Calculated properties

Compound, Symmetry, Method, Total magnetic moment per atom [μ_B/atom]
Zr₂NbN₂, #129, DFT (r2SCAN), 0.00
TlCu(CN)₂, #14, DFT (r2SCAN), 0.00
Cs₂PtI₂Cl₄, #139, DFT (PBE), 0.00
KTcO(AsO4), C2/c, DFT (r2SCAN), 0.00
KTi₂F₇, #38, r2SCAN+U, 0.00
Fr2KScBr6, Fm-3m, r2SCAN+rVV10, 0.00
Li₅SbS₄, #11, DFT (r2SCAN), 0.00
Ni₂AlGe, #225, DFT (PBE), 0.00
BeClF, #9, r2SCANh, 0.00
LuTaO4, P21, DFT (r2SCAN), 0.00
Heusler Cu2ZrAl, Fm-3m, DFT (PBE), 0.00
sodium cerate, #12, DFT (r2SCAN), 0.00
Li₂ReI₆, #155, r2SCAN+rVV10, 0.00
BiZnO₂I, #99, DFT (PBE), 0.00
Rh₂Ga, #62, DFT (PBE), 0.00
Mn₂Rh₄AlSb, #123, DFT (r2SCAN), 1.25